Calculated properties

Ba3MgTe2S3 (space group Imm2), (110) surface | r2SCAN+rVV10 | specific surface energy 0.55 J/m²
RbAuH3 (space group I4/mmm) | r2SCAN+rVV10 | pressure coefficient of the mean refractive index 116.45 10⁻³ per GPa | maximum stress-optic coefficient 235.3 per TPa | maximum M_2 (longitudinal acoustic mode) 1806.88 10⁻¹⁵ s³/kg | Brillouin figure (n⁷p²/ρv)_max 9805.2 10⁻⁹ m² s/kg